Relaxed structures from a DFT study of a Si vacancy near the interface of Si2N2O on Si(001)

They can include metastable forms and reference structures, such as a clean host or a free molecule. Learned potentials proposed many of the starting structures, and made any amorphous part.

A periodic cell (H8N50O25Si160, charge +2), relaxed in r2SCAN:
243
Lattice="11.5491 0 0 0 11.5491 0 -0.0578 0.2343 28.0609" pbc="T T T"
O 7.354 7.665 0.112
N 11.275 0.232 0.188
N 3.549 2.839 0.279
O 6.073 3.416 0.446
Si 6.405 0.127 0.56
Si 9.54 3.998 0.792
Si 5.897 7.873 0.837
Si 1.344 0.226 0.858
Si 1.399 7.726 0.901
Si 9.643 0.119 0.971
Si 2.267 3.854 1.03
Si 10.521 7.853 0.987
Si 5.023 2.305 1.101
Si 1.896 9.767 2.045
Si 9.729 5.938 2.119
Si 5.931 9.871 2.116
Si 9.553 2.096 2.223
Si 9.763 9.709 2.241
Si 2.034 5.882 2.255
Si 1.695 2.037 2.354
Si 5.797 6.167 2.424
Si 3.894 2.135 3.362
Si 3.894 9.847 3.373
Si 7.814 5.921 3.528
Si 7.792 9.675 3.539
Si 0.053 5.776 3.576
Si 0.1 9.759 3.613
Si 11.407 2.051 3.748
Si 3.876 5.969 3.662
Si 7.954 2.031 3.839
Si 3.918 0.205 4.779
Si 3.87 3.96 4.879
Si 0.045 7.776 4.9
Si 3.911 7.983 4.893
Si 0.01 0.091 5.006
Si 7.687 4.028 4.956
Si 11.52 3.967 5.037
Si 7.727 7.82 4.972
Si 7.731 11.575 4.965
Si 2.013 0.159 6.238
Si 5.768 0.111 6.261
Si 1.964 3.944 6.277
Si 5.755 3.977 6.289
Si 1.969 7.824 6.262
Si 5.788 7.837 6.306
Si 9.676 7.785 6.307
Si 9.658 0.082 6.37
Si 9.613 3.962 6.369
Si 1.957 2.041 7.646
Si 5.79 2.042 7.63
Si 1.965 5.874 7.614
Si 1.969 9.77 7.61
Si 9.611 2.026 7.692
Si 5.754 5.885 7.659
Si 9.609 5.884 7.704
Si 9.621 9.704 7.702
Si 5.779 9.767 7.665
Si 0.023 2.032 9.005
Si 3.87 2.05 9.005
Si 7.682 2.032 9.032
Si 0.043 5.829 8.985
Si 3.84 5.844 9.026
Si 7.671 5.86 9.039
Si 0.048 9.734 9.002
Si 3.857 9.747 9.026
Si 7.686 9.745 9.05
Si 0.03 7.76 10.31
Si 3.841 7.783 10.335
Si 0.012 0.12 10.364
Si 7.681 0.136 10.412
Si 3.857 0.151 10.374
Si 0.018 3.93 10.403
Si 3.836 3.93 10.426
Si 7.68 3.928 10.425
Si 7.662 7.793 10.362
Si 9.638 7.75 11.627
Si 9.637 0.117 11.728
Si 1.936 0.179 11.733
Si 5.738 7.741 11.711
Si 1.936 7.776 11.694
Si 5.748 0.141 11.78
Si 1.912 3.914 11.823
Si 5.75 3.896 11.802
Si 9.633 3.91 11.766
Si 9.635 9.666 12.947
Si 5.7 9.687 12.99
Si 1.912 9.753 12.956
Si 5.759 5.831 13.119
Si 1.931 5.888 13.115
Si 9.589 5.879 13.054
Si 9.671 1.995 13.177
Si 1.897 2.01 13.266
Si 5.731 2.02 13.261
Si 7.677 9.534 14.203
Si 3.778 9.698 14.344
Si 0.007 9.829 14.283
Si 11.502 5.997 14.391
Si 7.746 1.941 14.529
Si 3.858 5.812 14.508
Si 7.692 5.778 14.47
Si -0.025 2.045 14.698
Si 3.795 1.987 14.712
Si 7.657 11.362 15.58
Si 7.593 7.745 15.737
Si 3.773 7.804 15.728
Si -0.027 7.999 15.669
Si -0.002 4.194 15.849
Si 7.824 3.888 15.906
Si 3.787 11.44 15.913
Si 11.433 11.494 15.939
Si 3.799 4.01 16.073
Si 9.551 8.216 16.913
Si 5.841 10.678 16.873
Si 1.846 7.862 17.09
Si 5.645 8.163 17.077
Si 5.88 3.672 17.212
Si 9.357 11.11 17.161
Si 9.737 4.415 17.328
Si 1.796 4.642 17.329
Si 1.811 11.091 17.267
O 9.269 1.011 17.968
N 1.679 6.3 18.026
N 1.885 9.435 17.993
N 9.094 9.585 18.051
N 6.052 2.186 18.237
H 10.092 3.341 18.279
O 1.504 3.49 18.478
Si 9.758 6.575 18.472
O 5.313 7.267 18.454
N 1.907 0.64 18.61
N 6.284 4.691 18.611
Si 6.132 0.483 18.694
N 8.249 7.146 19.102
Si 1.712 2.19 19.416
Si 5.48 5.962 19.438
Si 8.823 1.453 19.452
Si 6.614 3.254 19.48
Si 8.291 8.843 19.483
N 4.833 11.169 19.549
N 11.011 7.05 19.639
Si 3.304 0.322 19.699
Si 1.105 6.552 19.682
Si 1.656 9.438 19.706
N 7.478 0.461 19.835
N 8.217 3.01 19.926
H 7.899 6.666 19.928
O 6.801 9.352 19.94
N 3.355 2.024 19.971
N 4.079 5.115 19.987
O 0.088 9.643 20.086
N 2.111 7.89 20.346
O 10.089 1.151 20.416
N 2.538 10.61 20.621
Si 4.094 3.393 20.657
Si 10.829 8.385 20.741
Si 5.474 9.965 20.718
O 5.691 3.11 20.824
N 1.316 5.304 20.774
N 0.772 2.483 20.912
O 6.233 6.421 20.871
N 9.216 8.808 20.947
Si 2.975 5.453 21.236
Si 7.45 0.323 21.549
Si 10.806 2.066 21.549
N 4.736 8.548 21.48
Si 8.395 3.272 21.639
O 10.006 3.495 21.751
Si 1.3 3.892 21.771
Si 3.073 8.1 21.822
N 3.023 3.858 21.867
N 5.976 11.118 21.917
H 7.664 4.453 22.078
Si 5.901 7.373 22.181
O 11.468 8.099 22.211
Si 2.382 10.748 22.293
N 7.982 1.773 22.439
N 8.629 10.966 22.359
N 3.06 6.547 22.522
Si 8.657 9.279 22.494
N 7.227 8.317 22.825
O 1.015 11.396 22.807
O 3.562 11.659 22.843
N 2.52 9.216 22.98
Si 5.123 0.313 23.156
N 10.69 1.422 23.169
H 5.931 2.574 23.241
N 5.082 2.031 23.28
Si 9.077 0.742 23.375
N 0.735 4.282 23.406
N 5.361 6.304 23.581
Si 0.728 1.065 23.836
Si 11.033 8.037 23.773
H 6.975 8.463 23.803
N 2.084 2.128 23.878
N 9.726 9.166 23.924
Si 3.733 5.921 24.002
N 10.386 6.484 24.002
Si 3.762 2.552 24.19
O 7.757 5.655 24.181
N 3.419 4.265 24.448
Si 11.256 5.098 24.421
Si 2.127 9.325 24.634
Si 1.801 3.667 24.651
N 5.597 11.384 24.702
N 0.839 8.139 24.847
Si 6.352 5.931 24.906
H 1.636 10.634 24.942
N 8.533 11.657 24.921
Si 9.127 5.875 24.95
H 5.771 10.425 24.961
N 9.879 4.333 25.114
Si 9.206 10.108 25.266
O 0.476 0.706 25.403
N 3.213 6.759 25.43
O 3.399 9.304 25.718
N 4.019 1.882 25.813
N 0.729 5.443 25.839
O 6.4 7.319 25.774
Si 1.516 6.934 25.871
Si 5.422 0.947 25.968
O 6.114 4.716 25.99
O 8.061 9.3 26.097
N 6.799 2.047 26.232
N 1.553 3.098 26.297
O 8.859 6.748 26.302
O 10.381 10.512 26.321
Si 8.22 1.061 26.379
N 9.767 1.784 26.422
Si 10.942 0.501 26.549
Si 9.753 3.465 26.547
Si 7.688 7.832 26.609
Si 3.532 7.966 26.633
Si 2.83 2.157 26.994
Si 6.772 3.616 27.036
Si 0.847 4.336 27.237
O 5.455 11.521 27.296
N 1.974 7.659 27.38
N 8.381 3.966 27.485
O 2.287 0.744 27.645
H 10.057 8.184 27.636
N 10.824 4.037 27.772
O 4.662 8.068 27.773
N 8.067 0.374 28.028

A periodic cell (H8N50O25Si160), relaxed in r2SCAN:
243
Lattice="11.5491 0 0 0 11.5491 0 -0.0578 0.2343 28.0609" pbc="T T T"
O 7.331 7.596 0.132
N 11.328 0.154 0.191
O 6.043 3.104 0.503
N 2.677 2.755 0.629
Si 2.659 4.507 0.662
Si 6.565 11.512 0.688
Si 1.406 0.028 0.824
Si 9.604 3.981 0.84
Si 1.346 7.672 0.918
Si 5.845 7.752 0.851
Si 9.708 0.105 0.992
Si 10.479 7.83 1.005
Si 6.031 2.01 1.802
Si 2.126 1.881 2.083
Si 5.525 5.834 2.098
Si 9.621 5.94 2.137
Si 1.931 9.649 2.063
Si 5.977 9.713 2.13
Si 9.694 2.09 2.244
Si 9.779 9.697 2.271
Si 1.911 5.891 2.372
Si 4.087 2.028 3.346
Si 7.594 5.882 3.396
Si 3.938 9.788 3.387
Si 0.157 2.146 3.46
Si 7.734 2.093 3.484
Si 11.479 5.816 3.617
Si 7.813 9.653 3.573
Si 0.134 9.767 3.615
Si 3.833 5.986 3.656
Si 3.973 0.147 4.797
Si 7.758 0.121 4.831
Si 3.914 3.936 4.814
Si 7.725 3.999 4.842
Si 0.13 0.202 4.864
Si 7.71 7.741 4.909
Si 0.042 7.804 4.929
Si 3.912 7.935 4.919
Si 0.032 3.934 4.963
Si 5.85 0.103 6.222
Si 9.698 0.147 6.198
Si 2.045 0.157 6.213
Si 2.008 3.935 6.223
Si 5.809 3.971 6.213
Si 9.625 3.948 6.253
Si 1.977 7.83 6.274
Si 5.813 7.831 6.299
Si 9.649 7.778 6.277
Si 1.986 2.046 7.616
Si 5.814 2.047 7.581
Si 9.637 2.033 7.615
Si 9.66 5.848 7.637
Si 1.999 5.856 7.587
Si 5.791 5.863 7.62
Si 1.977 9.779 7.602
Si 5.826 9.768 7.638
Si 9.655 9.761 7.588
Si 0.033 2.037 8.957
Si 7.714 2.034 8.977
Si 3.9 2.055 8.972
Si 0.067 5.827 8.954
Si 3.877 5.842 8.996
Si 7.72 5.847 8.989
Si 0.042 9.751 8.961
Si 3.889 9.76 8.993
Si 7.741 9.771 8.998
Si 0.023 0.131 10.336
Si 0.054 7.768 10.271
Si 3.872 7.789 10.301
Si 7.713 7.798 10.303
Si 7.707 0.149 10.38
Si 3.879 0.16 10.351
Si 0.039 3.926 10.376
Si 3.861 3.931 10.403
Si 7.711 3.923 10.389
Si 9.665 7.757 11.605
Si 9.654 0.131 11.709
Si 1.949 0.186 11.708
Si 9.655 3.912 11.747
Si 1.957 7.789 11.664
Si 5.779 7.753 11.664
Si 5.772 0.15 11.753
Si 1.933 3.919 11.801
Si 5.779 3.901 11.775
Si 9.653 9.676 12.931
Si 1.931 9.761 12.944
Si 9.61 5.884 13.037
Si 5.728 9.692 12.963
Si 5.786 5.843 13.089
Si 1.95 5.899 13.094
Si 5.753 2.027 13.243
Si 9.685 2 13.17
Si 1.917 2.015 13.252
Si 7.691 9.55 14.193
Si 3.804 9.704 14.327
Si 0.021 9.838 14.276
Si -0.029 6.009 14.379
Si 7.759 1.949 14.525
Si 3.882 5.823 14.488
Si 7.707 5.789 14.457
Si 3.816 1.994 14.7
Si -0.008 2.052 14.688
Si 7.667 11.37 15.587
Si 3.789 7.812 15.723
Si 7.603 7.756 15.729
Si -0.019 8.01 15.669
Si 0.012 4.205 15.844
Si 7.83 3.899 15.906
Si 3.808 11.442 15.907
Si 11.444 11.501 15.945
Si 3.823 4.021 16.067
Si 9.551 8.227 16.918
Si 5.855 10.686 16.896
Si 1.856 7.872 17.083
Si 5.656 8.166 17.083
Si 5.896 3.676 17.231
Si 9.359 11.118 17.171
Si 9.745 4.426 17.322
Si 1.812 4.649 17.319
Si 1.83 11.097 17.261
O 9.255 1.006 18.002
N 1.693 6.309 18.024
N 1.899 9.442 17.998
N 9.089 9.594 18.068
N 6.06 2.187 18.264
H 10.086 3.352 18.281
O 1.523 3.498 18.474
Si 9.758 6.587 18.473
O 5.329 7.267 18.467
N 1.934 0.647 18.608
N 6.294 4.69 18.642
Si 6.139 0.483 18.731
N 8.251 7.157 19.122
Si 1.726 2.196 19.411
Si 8.82 1.447 19.489
Si 6.615 3.251 19.512
Si 5.491 5.967 19.46
Si 8.29 8.856 19.505
N 11.02 7.057 19.637
N 4.853 11.185 19.614
Si 3.317 0.33 19.717
Si 1.117 6.561 19.676
Si 1.667 9.445 19.71
N 7.47 0.468 19.888
N 3.362 2.034 19.984
N 8.219 3.008 19.956
N 4.091 5.119 20.008
H 7.912 6.677 19.951
O 6.81 9.37 20.007
O 0.098 9.644 20.097
N 2.124 7.897 20.349
O 10.094 1.149 20.442
N 2.541 10.62 20.626
Si 4.098 3.399 20.683
Si 10.833 8.386 20.746
N 1.328 5.315 20.771
Si 5.488 9.992 20.799
N 0.776 2.489 20.9
O 5.692 3.101 20.86
O 6.229 6.43 20.901
N 9.224 8.816 20.96
Si 2.982 5.46 21.252
N 4.743 8.562 21.533
Si 7.443 0.344 21.607
Si 10.819 2.068 21.567
Si 8.404 3.275 21.668
O 10.016 3.497 21.761
Si 1.304 3.896 21.756
Si 3.073 8.112 21.836
N 3.021 3.865 21.883
N 5.977 11.145 22.025
H 7.68 4.465 22.095
Si 5.902 7.364 22.229
O 11.463 8.081 22.214
Si 2.389 10.766 22.297
N 8.641 10.975 22.373
N 7.996 1.786 22.484
N 3.069 6.559 22.532
Si 8.655 9.285 22.507
O 1.031 11.448 22.787
N 7.237 8.303 22.854
O 3.575 11.663 22.855
N 2.492 9.23 22.978
N 10.707 1.434 23.189
Si 5.106 0.325 23.288
Si 9.098 0.741 23.405
H 5.956 2.564 23.433
N 0.713 4.248 23.373
N 5.089 2.045 23.453
N 5.365 6.277 23.629
Si 10.995 8.011 23.768
H 7.018 8.425 23.843
Si 0.755 1.085 23.86
N 2.131 2.127 23.947
N 9.713 9.156 23.926
Si 3.727 5.947 24.029
N 10.326 6.457 23.962
O 7.723 5.549 24.249
Si 3.779 2.598 24.37
Si 11.226 5.085 24.372
N 3.391 4.306 24.485
Si 2.071 9.34 24.625
Si 1.774 3.686 24.651
N 0.797 8.149 24.835
H 1.56 10.642 24.904
N 5.451 11.407 24.883
N 8.539 11.641 24.935
Si 9.109 5.829 24.973
Si 6.332 5.871 24.986
N 9.894 4.307 25.136
H 5.402 10.445 25.188
Si 9.205 10.088 25.283
O 0.479 0.705 25.409
N 3.198 6.819 25.422
N 0.722 5.479 25.73
O 3.325 9.35 25.721
O 6.413 7.288 25.791
Si 1.5 6.963 25.852
Si 5.38 1.021 26.146
N 4.009 2.053 26.057
O 6.103 4.685 26.121
O 8.075 9.266 26.119
N 6.836 2.023 26.249
N 1.47 3.136 26.282
O 8.87 6.726 26.308
O 10.412 10.485 26.294
Si 8.243 1.03 26.409
N 9.794 1.764 26.46
Si 10.962 0.471 26.568
Si 9.799 3.453 26.593
Si 7.693 7.8 26.644
Si 3.493 8.017 26.647
Si 2.636 2.154 27.11
Si 6.792 3.538 27.133
Si 0.88 4.475 27.181
N 1.936 7.676 27.377
N 8.413 3.932 27.538
O 5.428 11.66 27.508
O 2.268 0.615 27.551
O 4.664 8.176 27.721
H 10.018 8.216 27.656
N 10.889 4.09 27.789
N 8.153 0.269 28.015

A periodic cell (H8N50O25Si160, charge -2), relaxed in r2SCAN:
243
Lattice="11.5491 0 0 0 11.5491 0 -0.0578 0.2343 28.0609" pbc="T T T"
N 11.305 0.136 0.149
O 7.334 7.635 0.138
O 5.947 3.008 0.414
Si 1.459 11.503 0.508
N 2.318 1.449 0.675
Si 6.548 11.507 0.722
Si 2.648 4.554 0.788
Si 9.551 3.989 0.854
Si 5.859 7.659 0.927
Si 1.328 7.796 0.91
Si 9.708 0.128 0.986
Si 10.469 7.877 1.011
Si 6.002 2.045 1.8
Si 2.203 2.599 1.961
Si 1.932 9.789 2.042
Si 5.744 5.675 2.113
Si 5.979 9.691 2.123
Si 9.651 5.975 2.16
Si 9.701 2.112 2.256
Si 1.93 6.07 2.341
Si 9.772 9.74 2.284
Si 4.079 2.225 3.32
Si 0.228 2.168 3.384
Si 3.947 9.874 3.368
Si 7.727 2.171 3.471
Si 7.653 6.032 3.466
Si 11.54 5.899 3.612
Si 3.944 6.08 3.56
Si 7.808 9.722 3.592
Si 0.14 9.828 3.606
Si 3.955 0.276 4.722
Si 7.755 0.203 4.824
Si 0.137 0.267 4.844
Si 3.969 4.079 4.816
Si 7.77 4.09 4.835
Si 0.079 3.969 4.908
Si 0.057 7.866 4.937
Si 3.936 7.99 4.875
Si 7.781 7.842 4.973
Si 2.058 0.219 6.188
Si 5.827 0.19 6.186
Si 9.707 0.211 6.187
Si 2.043 3.997 6.198
Si 9.676 4.001 6.227
Si 5.853 4.06 6.215
Si 2.014 7.891 6.253
Si 5.829 7.916 6.286
Si 9.699 7.885 6.323
Si 2.004 2.106 7.595
Si 5.828 2.119 7.565
Si 9.661 2.096 7.605
Si 2.015 5.913 7.569
Si 5.818 5.944 7.617
Si 9.693 5.907 7.622
Si 1.997 9.836 7.584
Si 9.684 9.85 7.617
Si 5.829 9.85 7.618
Si 0.055 2.085 8.948
Si 0.09 5.879 8.949
Si 3.914 2.105 8.961
Si 7.73 2.084 8.965
Si 3.892 5.891 8.982
Si 7.748 5.904 8.978
Si 0.074 9.818 8.969
Si 3.901 9.815 8.985
Si 7.746 9.836 8.989
Si 0.05 0.187 10.343
Si 3.891 0.209 10.347
Si 0.068 7.819 10.265
Si 3.88 7.835 10.289
Si 7.728 7.853 10.293
Si 7.719 0.201 10.378
Si 0.054 3.972 10.368
Si 3.871 3.977 10.394
Si 7.723 3.972 10.378
Si 9.678 7.797 11.6
Si 1.967 0.226 11.715
Si 9.669 0.166 11.705
Si 9.666 3.945 11.74
Si 1.967 7.826 11.659
Si 5.787 7.786 11.652
Si 5.782 0.185 11.751
Si 5.788 3.934 11.767
Si 1.943 3.953 11.797
Si 9.664 9.707 12.932
Si 1.939 9.793 12.945
Si 9.616 5.914 13.031
Si 5.731 9.719 12.958
Si 1.956 5.931 13.089
Si 5.791 5.873 13.083
Si 9.693 2.029 13.168
Si 5.758 2.057 13.242
Si 1.926 2.047 13.257
Si 7.694 9.561 14.185
Si 3.807 9.718 14.331
Si 0.03 9.855 14.283
Si -0.023 6.025 14.379
Si 7.763 1.963 14.522
Si 3.886 5.841 14.484
Si 7.711 5.804 14.453
Si 3.82 2.008 14.704
Si -0.002 2.067 14.691
Si 7.66 11.376 15.578
Si 3.786 7.821 15.728
Si 7.605 7.768 15.728
Si -0.014 8.021 15.675
Si 0.014 4.215 15.844
Si 7.823 3.909 15.904
Si 3.802 11.45 15.916
Si 11.445 11.511 15.956
Si 3.822 4.034 16.062
Si 9.553 8.233 16.92
Si 5.851 10.684 16.888
Si 1.854 7.862 17.099
Si 5.652 8.159 17.089
Si 5.884 3.674 17.228
Si 9.345 11.118 17.163
Si 9.741 4.429 17.317
Si 1.814 4.64 17.324
Si 1.824 11.088 17.283
O 9.21 1.015 17.975
N 1.694 6.294 18.037
N 1.896 9.43 18.019
N 9.084 9.597 18.071
N 6.033 2.178 18.258
H 10.079 3.356 18.278
O 1.537 3.477 18.471
Si 9.759 6.582 18.468
O 5.317 7.252 18.47
N 1.921 0.628 18.635
N 6.272 4.68 18.644
Si 6.118 0.468 18.725
N 8.247 7.151 19.105
Si 1.723 2.186 19.43
Si 8.789 1.442 19.47
Si 6.588 3.238 19.508
Si 5.47 5.953 19.471
Si 8.286 8.846 19.507
N 11.018 7.027 19.64
N 4.839 11.158 19.602
Si 3.305 0.305 19.739
Si 1.116 6.527 19.698
Si 1.671 9.413 19.735
N 7.451 0.452 19.876
N 8.191 2.997 19.944
H 7.894 6.664 19.926
N 3.356 2.009 20.008
N 4.079 5.097 20.029
O 6.802 9.348 20.008
O 0.102 9.607 20.124
O 10.087 1.152 20.387
N 2.125 7.861 20.364
N 2.552 10.584 20.649
Si 4.088 3.374 20.71
N 1.319 5.282 20.796
Si 10.831 8.345 20.762
Si 5.47 9.96 20.799
N 0.768 2.482 20.905
O 5.683 3.081 20.864
O 6.226 6.413 20.899
N 9.221 8.785 20.958
Si 2.971 5.431 21.28
Si 10.791 2.071 21.527
N 4.732 8.529 21.544
Si 7.422 0.315 21.597
Si 8.375 3.254 21.662
O 9.986 3.498 21.722
Si 1.298 3.866 21.814
N 3.018 3.837 21.91
Si 3.064 8.071 21.865
N 5.952 11.121 22.01
H 7.648 4.436 22.1
Si 5.893 7.33 22.245
O 11.447 8.008 22.223
Si 2.372 10.722 22.325
N 8.623 10.943 22.353
N 7.975 1.757 22.462
Si 8.656 9.252 22.509
N 3.062 6.52 22.563
O 1.012 11.431 22.747
N 7.233 8.272 22.857
O 3.556 11.6 22.914
N 2.459 9.181 22.991
N 10.67 1.422 23.119
Si 5.098 0.278 23.304
Si 9.084 0.713 23.387
N 5.041 1.997 23.447
N 0.705 4.21 23.414
H 5.904 2.522 23.499
N 5.357 6.233 23.626
Si 0.703 1.074 23.807
Si 11.008 7.954 23.792
H 7.042 8.37 23.854
N 9.728 9.12 23.913
N 2.063 2.107 23.978
N 10.345 6.412 24.027
Si 3.722 5.88 24.066
O 7.727 5.561 24.24
Si 3.714 2.523 24.38
Si 11.222 5.021 24.433
N 3.38 4.238 24.528
Si 2.065 9.263 24.659
Si 1.739 3.686 24.795
N 0.818 8.033 24.85
H 1.501 10.553 24.901
N 5.504 11.335 24.869
N 8.539 11.607 24.912
Si 6.327 5.834 24.985
Si 9.1 5.8 25.006
N 9.861 4.27 25.159
H 5.513 10.366 25.153
O 0.296 0.623 25.28
Si 9.183 10.046 25.269
N 3.215 6.739 25.465
O 3.355 9.266 25.705
N 0.819 5.289 25.771
O 6.384 7.234 25.815
Si 1.523 6.846 25.9
N 3.949 1.876 26.028
O 8.017 9.221 26.043
Si 5.374 0.937 26.143
O 6.085 4.619 26.062
N 6.803 1.976 26.205
O 8.846 6.702 26.331
O 10.357 10.42 26.317
Si 8.209 0.994 26.402
N 9.746 1.732 26.444
N 1.457 2.966 26.381
Si 10.9 0.424 26.538
Si 9.746 3.411 26.616
Si 7.661 7.777 26.657
Si 3.501 7.956 26.686
Si 2.516 1.72 26.997
O 2.051 11.647 27.025
Si 6.747 3.486 27.108
Si 0.897 4.29 27.37
N 1.921 7.657 27.381
N 8.354 3.899 27.543
O 5.431 11.608 27.517
H 9.964 8.259 27.675
N 10.82 4.041 27.793
O 4.654 8.092 27.782
N 8.134 0.266 28.019

A periodic cell (H8N50O25Si160, charge -1, net moment 1 μB), relaxed in r2SCAN:
243
Lattice="11.5491 0 0 0 11.5491 0 -0.0578 0.2343 28.0609" pbc="T T T"
N 11.315 0.128 0.148
O 7.33 7.636 0.125
O 6.003 3.097 0.485
Si 1.468 11.506 0.501
N 2.324 1.455 0.671
Si 6.561 11.514 0.707
Si 2.641 4.558 0.841
Si 9.585 3.985 0.86
Si 1.326 7.817 0.895
Si 5.851 7.752 0.865
Si 9.72 0.126 0.981
Si 10.466 7.888 1
Si 6.021 2.04 1.806
Si 2.211 2.575 1.979
Si 1.928 9.797 2.043
Si 9.656 5.977 2.141
Si 5.976 9.724 2.141
Si 5.656 5.881 2.205
Si 9.717 2.104 2.255
Si 1.891 6.096 2.349
Si 9.775 9.74 2.283
Si 4.087 2.205 3.327
Si 0.232 2.159 3.395
Si 3.935 9.871 3.375
Si 7.746 2.139 3.476
Si 7.674 5.978 3.468
Si 11.513 5.894 3.626
Si 3.843 6.077 3.635
Si 7.814 9.706 3.59
Si 0.138 9.824 3.609
Si 3.957 0.265 4.738
Si 7.756 0.18 4.835
Si 3.957 4.048 4.835
Si 7.76 4.048 4.848
Si 0.138 0.258 4.851
Si 0.072 3.959 4.913
Si 0.046 7.864 4.941
Si 3.921 8.011 4.909
Si 7.755 7.821 4.96
Si 2.054 0.212 6.197
Si 5.828 0.178 6.196
Si 9.707 0.2 6.192
Si 2.028 3.986 6.211
Si 5.845 4.05 6.227
Si 9.671 3.988 6.234
Si 1.992 7.887 6.271
Si 5.821 7.904 6.3
Si 9.681 7.863 6.316
Si 1.996 2.095 7.606
Si 5.821 2.108 7.575
Si 9.653 2.083 7.612
Si 2.008 5.904 7.578
Si 5.812 5.934 7.628
Si 9.684 5.894 7.627
Si 1.988 9.834 7.596
Si 5.825 9.842 7.628
Si 9.669 9.834 7.613
Si 0.046 2.076 8.955
Si 3.906 2.098 8.968
Si 7.723 2.079 8.971
Si 0.082 5.869 8.953
Si 3.885 5.882 8.99
Si 7.742 5.897 8.987
Si 0.059 9.805 8.969
Si 3.894 9.806 8.991
Si 7.74 9.829 8.997
Si 0.036 0.175 10.343
Si 0.061 7.81 10.268
Si 3.875 7.827 10.295
Si 7.723 7.847 10.299
Si 3.884 0.201 10.351
Si 7.712 0.196 10.384
Si 0.047 3.964 10.373
Si 3.866 3.969 10.4
Si 7.717 3.966 10.385
Si 9.673 7.792 11.604
Si 1.957 0.217 11.715
Si 9.661 0.161 11.71
Si 9.661 3.941 11.745
Si 1.961 7.818 11.663
Si 5.782 7.78 11.656
Si 5.775 0.18 11.755
Si 1.938 3.947 11.801
Si 5.783 3.929 11.772
Si 9.659 9.703 12.935
Si 1.933 9.786 12.946
Si 9.612 5.91 13.035
Si 5.726 9.714 12.96
Si 1.951 5.925 13.092
Si 5.787 5.869 13.086
Si 9.689 2.026 13.172
Si 5.754 2.053 13.244
Si 1.92 2.041 13.256
Si 7.689 9.559 14.186
Si 3.802 9.716 14.33
Si 0.025 9.852 14.284
Si -0.027 6.023 14.381
Si 7.759 1.962 14.523
Si 3.882 5.838 14.485
Si 7.708 5.802 14.455
Si 3.815 2.005 14.703
Si -0.006 2.065 14.692
Si 7.658 11.375 15.577
Si 3.783 7.819 15.727
Si 7.601 7.766 15.729
Si -0.017 8.019 15.676
Si 0.012 4.214 15.845
Si 7.823 3.907 15.905
Si 3.8 11.448 15.914
Si 11.444 11.511 15.955
Si 3.819 4.03 16.061
Si 9.549 8.233 16.918
Si 5.849 10.684 16.887
Si 1.853 7.864 17.098
Si 5.65 8.162 17.087
Si 5.884 3.675 17.227
Si 9.345 11.12 17.162
Si 9.74 4.429 17.317
Si 1.813 4.642 17.323
Si 1.823 11.09 17.28
O 9.213 1.017 17.972
N 1.694 6.296 18.035
N 1.896 9.432 18.017
N 9.084 9.598 18.068
N 6.036 2.181 18.257
H 10.081 3.356 18.277
O 1.534 3.482 18.472
Si 9.758 6.583 18.468
O 5.317 7.257 18.469
N 1.924 0.633 18.631
N 6.273 4.683 18.641
Si 6.124 0.472 18.722
N 8.248 7.153 19.108
Si 1.724 2.189 19.427
Si 8.794 1.447 19.466
Si 6.591 3.242 19.506
Si 5.472 5.957 19.466
Si 8.287 8.849 19.503
N 11.019 7.034 19.636
N 4.844 11.165 19.599
Si 3.31 0.312 19.73
Si 1.116 6.533 19.694
Si 1.675 9.42 19.732
N 7.456 0.456 19.874
N 8.195 3.002 19.941
H 7.897 6.668 19.93
N 3.357 2.015 20.005
N 4.08 5.102 20.025
O 6.802 9.352 20.007
O 0.107 9.615 20.129
O 10.089 1.157 20.388
N 2.128 7.866 20.361
N 2.56 10.592 20.644
Si 4.09 3.381 20.704
N 1.322 5.29 20.796
Si 10.831 8.352 20.757
Si 5.472 9.967 20.795
N 0.772 2.487 20.905
O 5.686 3.086 20.864
O 6.224 6.417 20.898
N 9.223 8.796 20.955
Si 2.974 5.437 21.276
Si 10.794 2.078 21.523
N 4.733 8.537 21.547
Si 7.426 0.323 21.594
Si 8.38 3.263 21.656
O 9.991 3.505 21.722
Si 1.302 3.874 21.807
N 3.023 3.844 21.909
Si 3.065 8.078 21.859
N 5.956 11.127 22.008
H 7.653 4.446 22.095
Si 5.895 7.337 22.239
O 11.442 8.007 22.22
Si 2.378 10.732 22.317
N 8.623 10.951 22.36
N 7.978 1.767 22.461
Si 8.655 9.259 22.503
N 3.068 6.527 22.561
O 1.021 11.448 22.74
N 7.237 8.275 22.854
O 3.563 11.591 22.935
N 2.443 9.187 22.978
N 10.675 1.432 23.119
Si 5.108 0.28 23.302
Si 9.088 0.726 23.383
H 5.908 2.536 23.446
N 0.716 4.218 23.416
N 5.053 1.999 23.45
N 5.364 6.236 23.628
Si 0.711 1.086 23.801
Si 11.001 7.954 23.785
H 7.038 8.38 23.85
N 9.726 9.123 23.912
N 2.078 2.113 23.977
N 10.345 6.409 24.026
Si 3.729 5.889 24.058
O 7.731 5.544 24.253
Si 3.729 2.532 24.374
Si 11.232 5.026 24.433
N 3.393 4.247 24.53
Si 2.041 9.275 24.638
Si 1.754 3.687 24.781
N 0.811 8.033 24.846
H 1.453 10.552 24.887
N 5.53 11.349 24.871
N 8.55 11.624 24.918
Si 6.331 5.839 24.988
Si 9.107 5.795 25.008
N 9.878 4.271 25.17
H 5.553 10.379 25.153
O 0.308 0.653 25.284
Si 9.192 10.059 25.262
N 3.218 6.752 25.46
O 3.332 9.293 25.683
N 0.826 5.3 25.779
O 6.394 7.249 25.804
Si 1.524 6.857 25.891
N 3.962 1.885 26.029
Si 5.385 0.947 26.142
O 6.098 4.644 26.099
O 8.029 9.238 26.052
N 6.81 1.992 26.248
O 8.854 6.707 26.331
O 10.372 10.426 26.307
Si 8.22 1.005 26.407
N 1.481 2.976 26.376
Si 10.911 0.427 26.534
N 9.758 1.739 26.467
Si 9.772 3.418 26.625
Si 7.675 7.787 26.64
Si 3.49 7.987 26.655
Si 2.528 1.72 26.989
O 2.064 11.649 27.023
Si 6.77 3.512 27.134
Si 0.925 4.298 27.351
N 1.927 7.667 27.378
O 5.436 11.608 27.515
N 8.385 3.913 27.557
O 4.653 8.154 27.742
H 9.957 8.267 27.666
N 10.857 4.043 27.806
N 8.144 0.26 28.021
